DFT results

HSE gives monoclinic Pb5 S1 Se3 Te1(010) surface (Cm) (slab thickness = 6.5 Å) a mean nearest-neighbour (NN) spacing of 2.753 Å, a slab thickness between the outermost nuclei of 4.723 Å and a closest atom–atom distance of 2.499 Å.
r²SCAN gives trigonal As1 Bi1 Hg1(11-20) surface (P3m1) (slab thickness = 8.2 Å) a mean nearest-neighbour (NN) spacing of 2.768 Å, a slab thickness between the outermost nuclei of 6.767 Å and a closest atom–atom distance of 2.593 Å.
r²SCAN gives the (010) surface of CaRhBi (Pnma) (9.3 Å film) a mean nearest-neighbour (NN) spacing of 2.737 Å, a slab thickness between the outermost nuclei of 7.794 Å and a closest atom–atom distance of 2.614 Å.
r²SCAN predicts that orthorhombic Au1 Ga2 Sn1 Sr1(010) surface (Imm2) (slab thickness = 9.3 Å) has a mean nearest-neighbour (NN) spacing of 2.762 Å, a slab thickness between the outermost nuclei of 7.351 Å and a closest atom–atom distance of 2.511 Å.
r²SCAN gives the (100) surface of Ta2Si (I4/mcm) (9.2 Å film) a mean nearest-neighbour (NN) spacing of 2.589 Å, a slab thickness between the outermost nuclei of 7.523 Å and a closest atom–atom distance of 2.522 Å.
GGA-PBEsol gives a (110) film of As2 Cs2 Ga2 O1 (roughly 8 angstroms thick, using the ordered phase's crystallographic axes, outermost cesium atoms replaced by potassium) a mean nearest-neighbour (NN) spacing of 2.330 Å, a vertical distance between the top and bottom atoms of 6.710 Å and a first-neighbor distance from a substitutional site to the film's host atoms of 2.654 Å.
GGA-PBEsol gives the (110) surface of AuSn (Pnma) (9.9 Å film) a mean nearest-neighbour (NN) spacing of 2.778 Å, a slab thickness between the outermost nuclei of 8.797 Å and a closest atom–atom distance of 2.767 Å.
r²SCAN predicts that monoclinic Ba1 In1 Pt2 Sn1(010) surface (P2_1/m) (slab thickness = 4.7 Å) has a mean nearest-neighbour (NN) spacing of 2.738 Å, a slab thickness between the outermost nuclei of 2.907 Å and a closest atom–atom distance of 2.657 Å.
r²SCAN gives cubic Cl6 Fr2 Ta1(111) surface (Fm-3m) (slab thickness = 6.0 Å) a mean nearest-neighbour (NN) spacing of 2.691 Å, a slab thickness between the outermost nuclei of 2.859 Å and a closest atom–atom distance of 2.416 Å.
r²SCAN gives tetragonal Au2 Ba1 Si1(110) surface (I4_1/amd) (slab thickness = 9.4 Å) a mean nearest-neighbour (NN) spacing of 2.644 Å, a slab thickness between the outermost nuclei of 7.448 Å and a closest atom–atom distance of 2.380 Å.
GGA-PBEsol predicts that a (110) film of Al1 In1 Pd2 (~9 Å thick, outermost Al replaced by Ga) has a mean nearest-neighbour (NN) spacing of 2.603 Å, a vertical distance between the top and bottom atoms of 6.827 Å and a first-neighbor distance from a substitutional site to the film's host atoms of 2.621 Å.
r²SCAN gives trigonal Mo2 Zn1(10-10) surface (P-3m1) (slab thickness = 19.1 Å) a mean nearest-neighbour (NN) spacing of 2.579 Å, a slab thickness between the outermost nuclei of 17.46 Å and a closest atom–atom distance of 2.409 Å.
HSE gives rhombohedral As1 Ga3 In1 P3(11-20) surface (R3m) (slab thickness = 7.9 Å) a mean nearest-neighbour (NN) spacing of 2.383 Å, a slab thickness between the outermost nuclei of 7.141 Å and a closest atom–atom distance of 2.324 Å.
r²SCAN gives orthorhombic Pb3 S2 Se1(100) surface (Immm) (slab thickness = 6.3 Å) a mean nearest-neighbour (NN) spacing of 2.904 Å, a slab thickness between the outermost nuclei of 4.289 Å and a closest atom–atom distance of 2.871 Å.
r²SCAN gives orthorhombic Al3 As2 P1(010) surface (Imm2) (slab thickness = 11.9 Å) a mean nearest-neighbour (NN) spacing of 2.388 Å, a slab thickness between the outermost nuclei of 10.34 Å and a closest atom–atom distance of 2.338 Å.
r²SCAN predicts that the (100) surface of Ca2Pt2In (C2/c) (9.7 Å film) has a mean nearest-neighbour (NN) spacing of 2.759 Å, a slab thickness between the outermost nuclei of 7.982 Å and a closest atom–atom distance of 2.608 Å.